Calculated properties

Re (#194), vacancy-trapped hydrogen by PBEsol on rescaled r2SCAN geometries (remark: not checked against measurements) → base-10 logarithm of the number of vacancies per host atom needed to bind half of the hydrogen atoms at 100 °C -5.3, base-10 logarithm of the number of vacancies per host atom needed to bind half of the hydrogen atoms at 400 °C -3.0, base-10 logarithm of the number of vacancies per host atom needed to bind half of the hydrogen atoms at 800 °C -1.9
TiSi2 (Fddd), H trapped at a vacancy of Ti by r2SCAN+rVV10 on rescaled r2SCAN geometries (remark: not checked against measurements) → base-10 logarithm of the number of vacancies per host atom needed to bind half of the hydrogen atoms at 100 °C -4.4, base-10 logarithm of the number of vacancies per host atom needed to bind half of the hydrogen atoms at 400 °C -2.7, base-10 logarithm of the number of vacancies per host atom needed to bind half of the hydrogen atoms at 800 °C -1.9
PtAl₂ (#225), one H atom captured by the Al monovacancy by r2SCAN+rVV10 on rescaled r2SCAN geometries (remark: not checked against measurements) → base-10 logarithm of the number of vacancies per host atom needed to bind half of the hydrogen atoms at 100 °C -9.0, base-10 logarithm of the number of vacancies per host atom needed to bind half of the hydrogen atoms at 400 °C -5.2, base-10 logarithm of the number of vacancies per host atom needed to bind half of the hydrogen atoms at 800 °C -3.4
Ir (#225), vacancy-trapped hydrogen by DFT-r2SCAN (remark: not checked against measurements) → base-10 logarithm of the number of vacancies per host atom needed to bind half of the hydrogen atoms at 100 °C -12.9, base-10 logarithm of the number of vacancies per host atom needed to bind half of the hydrogen atoms at 400 °C -7.2, base-10 logarithm of the number of vacancies per host atom needed to bind half of the hydrogen atoms at 800 °C -4.6
Mo₃Al (#223), one H atom captured by the Al monovacancy by PBEsol on rescaled r2SCAN geometries (remark: not checked against measurements) → base-10 logarithm of the number of vacancies per host atom needed to bind half of the hydrogen atoms at 100 °C -14.0, base-10 logarithm of the number of vacancies per host atom needed to bind half of the hydrogen atoms at 400 °C -8.0, base-10 logarithm of the number of vacancies per host atom needed to bind half of the hydrogen atoms at 800 °C -5.2
Ta (Im-3m), H trapped at a vacancy by DFT-r2SCAN (remark: not checked against measurements) → base-10 logarithm of the number of vacancies per host atom needed to bind half of the hydrogen atoms at 100 °C -5.3, base-10 logarithm of the number of vacancies per host atom needed to bind half of the hydrogen atoms at 400 °C -3.1, base-10 logarithm of the number of vacancies per host atom needed to bind half of the hydrogen atoms at 800 °C -2.2
VN (P-6m2), H trapped at a vacancy of V by DFT-r2SCAN (remark: not checked against measurements) → base-10 logarithm of the number of vacancies per host atom needed to bind half of the hydrogen atoms at 100 °C -8.3, base-10 logarithm of the number of vacancies per host atom needed to bind half of the hydrogen atoms at 400 °C -5.1, base-10 logarithm of the number of vacancies per host atom needed to bind half of the hydrogen atoms at 800 °C -3.7
VSi₂ (#180), one H atom captured by the Si monovacancy by DFT-r2SCAN (remark: not checked against measurements) → base-10 logarithm of the number of vacancies per host atom needed to bind half of the hydrogen atoms at 100 °C -15.0, base-10 logarithm of the number of vacancies per host atom needed to bind half of the hydrogen atoms at 400 °C -8.6, base-10 logarithm of the number of vacancies per host atom needed to bind half of the hydrogen atoms at 800 °C -5.7